Computed values

Within HISS, interstitial Ga atom in the vicinity of the a-Al2O3/a-InGaZn4O7 interface (0.2 Å inward from interface 1 in amorphous Al2O3, bonded to 4 O at q = +3 and to 3 O + 2 Zn at q = +1) (remark: one site in one model; includes a wider rearrangement of the stack; the defect moves or rebonds away from this site; not converged with the cell's size; its depth differs with its charge; the same calculation in HSE06 missed its lab check) is found to have an Et − Ev (+3/+1), a-InGaZn4O7 of 3.00 eV. The ligand transfer F* + SiHCl(CH3)2 → Cl* + SiHF(CH3)2, which hands Cl to a top Al atom (originally bonded to 6 F) on α-AlF3(01-12) at its sixfold-coordinated site (surface unit cell of 1.92 nm²) was studied in r2SCAN+rVV10 (remark: this method missed its lab check on barriers; a lower path may exist; a more strongly bound state lies off this path; the barrier may be largely the molecule's release from another site; the saddle may be that of another motion), where its overall activation barrier including product desorption (maximum energy increase from any state to a subsequent one) equals 1.56 eV. Within HSE06 on r2SCAN geometries, the recoil ejection of Cl from the surface of aminated monoclinic HfO2(001), with 3.8 bridging NH2 and 3.8 bridging OH per nm², then modified (added HCl: 0.9 per nm²) (primary knock-on atom Cl, 0.25 Å deeper than the outermost atom, 1 Cl–Hf bond to the slab, directed along the normal toward vacuum, 1.06 nm² cell, 0 K) (remark: not checked against measurements) is found to have an unrelaxed removal energy of neutral Cl (all atoms fixed) of 5.47 eV. the gas-phase ligand exchange Hf(N(CH3)2)4 + SiH(CH3)3 → HfH(N(CH3)2)3 + Si(CH3)3(N(CH3)2) was studied in PW6B95-D3(BJ)//ωB97X-D3(BJ) (remark: not checked against measurements), where its enthalpy change from reactants to products at 298 K equals 39.5 kJ mol⁻¹. Within hybrid DFT (HSE06), a Si-on-Pb substitution (Si_Pb) in antiferroelectric ZrPbO3 (at the 4g position with 4 O nearest neighbors at 2.50 Å on average) (remark: a lower state may be missing) is found to have a highest thermodynamically stable charge state of 2 e. An In atom (bonded to 6 O; 3.40 Å from the defect) at an O vacancy holding one H (charge +1; as H on metal; the missing O was bonded to 4 In; nearest metals In at 2.0 Å, In at 2.2 Å, In at 2.4 Å, In at 2.6 Å and In at 3.3 Å) in amorphous In-Ga mixed oxide with a molar In-to-Ga ratio of 3:1 was studied in DFT (r2SCAN) (remark: such values missed their lab check, which had only other elements; a learned potential made the glass; the sign means little, as η is near 1), where its nuclear quadrupole interaction constant C_Q(¹¹⁵In) equals -147 MHz and its η (EFG) equals 0.93. Within ωB97M-V//ωB97X-D3(BJ), the gas-phase dissociative ionization e⁻ + ScH(tBu)2 → Sc(tBu)2 + H⁺ + 2 e⁻ (remark: not checked against measurements) is found to have a 0 K thermochemical limit for the reaction of 16.77 eV. Within r2SCAN on r2SCAN+rVV10 geometries, reacted acetic acid (split into C2H3O2 (on Al) and H (on O)) on pristine surface of amorphous Al2O3 (surface concentration Γ = 0.90 nm⁻²) (remark: one small patch, and a learned potential made the glass; other products may be lower) is found to have a vacuum level with the adsorbate relative to that of the adsorbate-free surface of -0.42 eV.